According to RPBE//rev-vdW-DF2, MoOI2(ads) → MoOI(ads) + I(ads) on the Mo(321) surface (remark: this method puts whole depositions too far uphill; a bond is so stretched that an adsorbate may be little more than its pieces) has a reaction energy (each species adsorbed separately) of -0.40 eV. At the r2SCAN+rVV10 level, the reaction SiHSiH3(g) + H* → SiH2(SiH3)* (insertion in a surface bond) at a surface Si atom on hydrogen-covered silicon (111) surface (surface cell area 1.15 nm²) (remark: not checked against measurements; a structure isn't fully relaxed) shows a reaction energy (from the separated reactants to the product) of -3.01 eV. According to rev-vdW-DF2, the reaction RuH(PF3)3* → RuH(PF3)2* + PF3* on Ru(0001) (remark: this method puts whole depositions too far uphill; a bond is so stretched that an adsorbate may be little more than its pieces; a ligand is bound by another atom than usual) has a reaction energy (each species adsorbed separately) of -0.21 eV. According to RPBE//rev-vdW-DF2, TiNBr2* decomposition to TiBr2* + N* on the mixed N–Ti termination of TiN(100) (remark: this method puts whole depositions too far uphill) has a reaction energy (each species adsorbed separately) of 2.87 eV. According to optB88-vdW//r2SCAN+rVV10, the reaction [C6H5O]* + MoCl5 → Cl* + [C6H5O]MoCl4 at a full inhibitor layer of phenol (bound by phenol + OH* → C6H5O* + H2O; 3.6 per nm²), less one molecule per cell, on amorphous Al2O3 with 7.2 OH per nm² (1.11 nm² cell) (remark: not checked against measurements; one patch of a glass that a learned potential made; the separated products may be too high; the slab has a lower form) has a reaction energy (from the separated reactants to the separated products) of 0.26 eV. According to HSE06-D3(BJ)//r2SCAN+rVV10, the reaction O-H* + Hf(MeCp)2Me(OMe) → O-Hf(MeCp)2Me* + MeOH (Hf(MeCp)2Me(OMe) = methoxo(methyl)bis(methylcyclopentadienyl)hafnium) at a full inhibitor layer of butylphosphonic acid (bound by BuPO3H2 + OH* → PC4H10O3* + H2O; 3.3 per nm²) on amorphous HfO2 with 6.7 OH/nm² (1.19 nm² surface unit cell) (remark: not checked against measurements; a spectator ligand has slipped on or left its metal; one patch of a glass that a learned potential made) has a reaction energy (from the separated reactants to the adsorbed products) of 2.25 eV and a reaction energy (from the separated reactants to the separated products) of 1.81 eV. According to ωB97M-V//r2SCAN+rVV10, the reaction O-H* + Hf(OtBu)4 → O-Hf(OtBu)3* + tBuOH (Hf(OtBu)4 = tetrakis(tert-butoxo)hafnium) on amorphous TiO2 with 4.1 OH/nm² (1.46 nm² surface unit cell) (remark: not checked against measurements; one patch of a glass that a learned potential made; the path is probably at a poor site) has a reaction energy (from the separated reactants to the adsorbed products) of -2.19 eV, a reaction energy (from the separated reactants to the separated products) of -1.42 eV, a reaction energy (from the separated reactants to the separated products, with the surface annealed) of -1.54 eV and a desorption energy of the gaseous product of 0.78 eV. According to rev-vdW-DF2//r2SCAN+rVV10, the reaction [C4H10N]H* + RuO4 → [C4H10N]ORuO2(OH)* at a full inhibitor layer of butylamine (bound by BuNH2 → C4H11N*; 1.7 per nm²) on a-Si3N4 with 4.3 NH2/nm² and 4.3 NH/nm² (1.16 nm² surface unit cell) (remark: not checked against measurements; its edge-sharing tetrahedra may be unusually reactive; one patch of a glass that a learned potential made; the slab has a lower form) has a reaction energy (from the separated reactants to the adsorbed products) of -1.82 eV. According to rev-vdW-DF2, CH2CHCHCCHCH* → CHCHCCHCH* + CH2* on Cu(111) (remark: not checked against measurements) has a reaction energy (each species adsorbed separately) of 1.39 eV. At the optB88-vdW//r2SCAN+rVV10 level, the reaction [C4H9S]* + Ru(tmm)(CO)3 → [C4H9S]Ru(tmm)(CO)2* + CO (Ru(tmm)(CO)3 = tricarbonyl(trimethylenemethane)ruthenium) at a full inhibitor layer of butanethiol (bound by BuSH + OH* → C4H9S* + H2O; 5.2 per nm²) on amorphous InGaZnO4 with 6.9 OH/nm² (1.16 nm² surface unit cell) (remark: not checked against measurements; one patch of a glass that a learned potential made; the slab has a lower form) shows a reaction energy (from the separated reactants to the adsorbed products) of 2.17 eV and a reaction energy (from the separated reactants to the separated products) of 1.99 eV. According to rev-vdW-DF2 on r2SCAN+rVV10 geometries, the reaction Al-O + H2O → Al-OH + H-O of one molecule with one Al-O bond in amorphous HfAl2O5 (at one 1.96 Å bond picked as typical, with the attacked Al bonded to 6 O, and the leaving O to 4 Al at angles of 92°, 102° and 166° to the bond) (remark: the same calculation in r2SCAN+rVV10 missed its lab check on reaction energies; a learned potential made the glass; other bonds change too; the search is unsure in glasses with a metal; the molecule falls apart with no barrier) has a reaction energy (from the free gas and the empty glass, negative if favourable) of 0.71 eV. At the r2SCAN+rVV10//rev-vdW-DF2 level, BF3(ads) → BF2(ads) + F(ads) on the Rh(111) surface (remark: not checked against measurements; the slab's lower magnetic state isn't used) shows a reaction energy (each species adsorbed separately) of 0.79 eV. According to r2SCAN+rVV10//rev-vdW-DF2, HBr* dissociation to Br* and H* on γ-TiAl(110) with Al termination (remark: not checked against measurements; the slab's lower magnetic state isn't used) has a reaction energy (each species adsorbed separately) of -1.83 eV. According to r2SCAN+rVV10//rev-vdW-DF2, the reaction CH3N(C)CHC* → CH3NC* + CHC* on Al/Co-terminated CoAl(110) (remark: not checked against measurements; the energy of spin polarization is rev-vdW-DF2's; the program warned about an electronic state; the slab's lower magnetic state isn't used) has a reaction energy (each species adsorbed separately) of 0.09 eV. At the optB88-vdW//rev-vdW-DF2 level, the elementary step SiCl3CH3* → CH3* + SiCl3* over the Si termination of hexagonal MoSi2(10-11) (remark: not checked against measurements) shows a reaction energy (each species adsorbed separately) of -0.19 eV. At the optB88-vdW//rev-vdW-DF2 level, the reaction SiClI* → SiCl* + I* on Si-terminated ZrSi2(021) (axes c < a < b) (remark: not checked against measurements) shows a reaction energy (each species adsorbed separately) of -0.94 eV. At the HSE06-D3(BJ)//r2SCAN+rVV10 level, the reaction O-[C5H13O2Si]* + Mo(NtBu)2(NMe2)2 → O-Mo(NtBu)2(NMe2)* + [C5H13O2Si]NMe2 (Mo(NtBu)2(NMe2)2 = bis(tert-butylimido)bis(dimethylamido)molybdenum) at a full inhibitor layer of trimethoxy(propyl)silane (bound by Si(nPr)(OMe)3 + H* → SiC5H13O2* + CH4O; 2.8 per nm²), less one molecule per cell, on amorphous SiO2 with 4.1 OH per nm² (1.45 nm² cell) (remark: not checked against measurements; one patch of a glass that a learned potential made; the slab has a lower form) shows a reaction energy (from the separated reactants to the adsorbed products) of 1.14 eV. At the HSE06-D3(BJ)//r2SCAN+rVV10 level, the reaction SiH3(g) + H* → SiH4(g) (abstraction by a radical) at a surface Ge atom on H-covered Ge(111) (1.25 nm² cell) (remark: not checked against measurements) shows a reaction energy (from the separated reactants to the separated products) of -0.85 eV. According to optB88-vdW//rev-vdW-DF2, the dissociation of adsorbed Al(N(CH3)2)I into adsorbed Al(N(CH3)2) and adsorbed I on the Al-terminated Al3Ti(110) surface (remark: this method puts whole depositions too far uphill) has a reaction energy (each species adsorbed separately) of 0.81 eV. At the PBE0-D3(BJ) on r2SCAN+rVV10 geometries level, the reaction Zr-O + H2O → Zr-OH + H-O of one molecule with one Zr-O bond in amorphous-phase ZrSiO4 (minimum encountered when sampling such bonds) (remark: the same calculation in r2SCAN+rVV10 missed its lab check on reaction energies; a learned potential made the glass; the search is unsure in glasses with a metal; the attacked bond doesn't fully break) shows a reaction energy (from the free gas and the empty glass, negative if favourable) of -1.47 eV. According to rev-vdW-DF2, PF2O(ads) → PF2(ads) + O(ads) on the Co(0001) surface (remark: not checked against measurements) has a reaction energy (each species adsorbed separately) of 0.12 eV. According to RPBE//rev-vdW-DF2, the reaction Ta(NH3)F* → Ta(NH3)* + F* on N-terminated ε-TaN(10-11) (remark: this method puts whole depositions too far uphill) has a reaction energy (each species adsorbed separately) of 0.26 eV. At the RPBE//r2SCAN+rVV10 level, the etch step *OH + *OH → *O + H2O(g) (H2O forming from OH and a neighbouring OH; once the site has reacted with 2 HBr) on bare tetragonal SrTiO3(001), TiO2-ended (1.21 nm² cell) (remark: not checked against measurements; other bonds change too; the initial surface may have a lower form) shows a reaction energy (to the separated products, at the best site found) of 0.73 eV. At the RPBE//r2SCAN+rVV10 level, the reaction Ta(NtBu)(NMe2)3 → Ta(NtBu)(NMe2)2* + NMe2* (Ta(NtBu)(NMe2)3 = (tert-butylimido)tris(dimethylamido)tantalum) on pristine W(110) (1.13 nm² surface unit cell) (remark: not checked against measurements) shows a reaction energy (from the separated reactants to the adsorbed products) of -0.79 eV. At the RPBE//rev-vdW-DF2 level, the reaction CH3* + O* → CH2* + OH* on Ir(111) (remark: not checked against measurements) shows a reaction energy (each species adsorbed separately) of 0.26 eV. According to optB88-vdW//rev-vdW-DF2, the dissociation of adsorbed SiCl3F into adsorbed SiCl2F and adsorbed Cl on the Ru/Si-terminated (110) surface of CsCl-type RuSi (remark: not checked against measurements) has a reaction energy (each species adsorbed separately) of -0.87 eV. According to r2SCAN+rVV10//rev-vdW-DF2, loss of one Cl atom from adsorbed SiH3Cl to the surface, forming SiH3* and Cl*, on Si-terminated CoSi2(111) (remark: not checked against measurements) has a reaction energy (each species adsorbed separately) of -1.03 eV. At the r2SCAN+rVV10 level, the reaction Si-CH3 + HCl → Si-Cl + CH4 of one molecule with one Si-CH3 bond in organosilicate glass (SiCOH) with one methyl group to each Si (modelled as Si22C22O33H66) (at one 1.84 Å bond picked for a low transition state, with the attacked Si bonded to 3 O and 1 C, and the leaving C to 3 H and 1 Si at angles of 111°, 111° and 112° to the bond) (remark: this method missed its lab check on reaction energies; the glass is a bond-switching model) shows a reaction energy (from the free gas and the empty glass, with the by-product removed to the gas, negative if favourable) of -1.04 eV. According to RPBE//r2SCAN+rVV10, the reaction Ru(cymene)(chd) → C16H21Ru* + H* (by C-H scission; Ru(cymene)(chd) = (1,3-cyclohexadiene)(p-cymene)ruthenium) on bare C54-TiSi2(001) slab (1.57 nm² surface unit cell) (remark: not checked against measurements; the slab has a lower form) has a reaction energy (from the separated reactants to the adsorbed products) of -0.57 eV. At the rev-vdW-DF2 on r2SCAN+rVV10 geometries level, the reaction Si-O + HCl → Si-Cl + H-O of one molecule with one Si-O bond in fluorinated silica glass (SiOF) at 7 at.% F (simulated as Si36F8O68) (one bond chosen as representative, 1.62 Å long, coordination 4 O at the attacked Si and 2 Si at the leaving O, angle at that O 142°) (remark: the same calculation in r2SCAN+rVV10 missed its lab check on reaction energies; the glass is a bond-switching model) shows a reaction energy (from the free gas and the empty glass, negative if favourable) of 0.98 eV. According to r2SCAN+rVV10//rev-vdW-DF2, the surface reaction Al(C2H5)2Cl_ads → Al(C2H5)Cl_ads + C2H5_ads at the Al/Ni-terminated (110) surface of NiAl (remark: this method puts whole depositions too far uphill) has a reaction energy (each species adsorbed separately) of 0.03 eV.